First-principles data

RuZn6 (space group Fm-3m) was studied in DFT-r2SCAN, where its bulk elastic modulus equals 121 GPa.
AgPtF5 (space group C2/c) was studied in DFT-r2SCAN, where its electron m* (∥ c) equals 0.59 mₑ, its electron effective mass perpendicular to the bc plane equals 4.5 mₑ and its conduction-band effective mass along b equals 11 mₑ.
Within r²SCAN shifted to the HSE06 gap, Eu2O2(CO3) (space group Cmcm) is found to have a n_a(589 nm) of 1.85, a b-axis refractive index at 589 nm of 1.95 and a RI at 589 nm (along c) of 2.10.
Within DFT-r2SCAN, V6PtGa (space group Pm-3) is found to have a density of states at the Fermi level with spin-orbit coupling of 0.91 per eV per atom.